Calculated properties

DFT-LDA run on BiAsSe2Te (#160), nanosheet, 3 layers (remark: doubtful) finished: VBM depth below vacuum = 5.74 eV
DFT (PBEsol) run on N-phase NaNbO3(11-20), 5.4 Å film finished: VBM depth below vacuum = 5.40 eV
WC run on zincblende SnC(110), 5.3 Å film, hydrogen-capped finished: VBM depth below vacuum = 4.63 eV
HSE06 hybrid DFT run on Mg2AsCl(11-20) (#160), 8.7 Å film finished: VBM depth below vacuum = 5.71 eV
DFT (PBE) run on In5P3As2 (I-4m2), (100) surface, 8.6 Å film finished: VBM depth below vacuum = 5.03 eV
PBEsol+D3(BJ) run on GeP (#12), nanosheet, 1 layer finished: VBM depth below vacuum = 5.61 eV
PBE0@PBE run on GaAlSb2(11-20) (#156), 6.6 Å film finished: VBM depth below vacuum = 5.66 eV
r2SCAN meta-GGA run on ScAlN2(11-20) (#156), 6.7 Å film finished: VBM depth below vacuum = 4.47 eV
DFT (PBE) run on BiS2 (C2/m), (001) surface, 22.0 Å film finished: VBM depth below vacuum = 5.05 eV
HSE03 run on wurtzite AlN(11-20), 6.3 Å film finished: VBM depth below vacuum = 6.51 eV [lab value: AlN (P63mc): ionisation energy = 9.5 eV (air-exposed epitaxial film, unchanged after sputter and anneal, synchrotron ARUPS)]
DFT (PBEsol) run on LiCaGaAs2(11-20) (#156), 6.2 Å film finished: VBM depth below vacuum = 4.41 eV
DFT (PBEsol) run on Sc2GaN3 (Immm), (010) surface, 9.0 Å film finished: VBM depth below vacuum = 4.03 eV
HSE06 hybrid DFT run on SrSbSe3, sheet finished: VBM depth below vacuum = 6.49 eV
r2SCAN meta-GGA run on Pb2SSe (P3m1), (11-20) surface, 10.1 Å film finished: VBM depth below vacuum = 4.51 eV
PBE+D3(BJ) run on Janus PtSSe, nanosheet, 2 layers (remark: doubtful) finished: VBM depth below vacuum = 5.70 eV
MS2 run on InSb-I(110), 4.6 Å film finished: VBM depth below vacuum = 4.90 eV [lab value: ionisation energy = 4.77 eV (single crystal, (110) face, 300 K, p-type, 5e14 cm-3, photoelectric emission)]